| Compound | Symmetry | Theory | Remark | Formation energy [eV/atom] |
|---|---|---|---|---|
| MgPbSi2Sb4 | No. 82 | r2SCAN meta-GGA | doubtful: it relaxed to a cell whose proportions differ from the given one's by over 8% | 0.1 |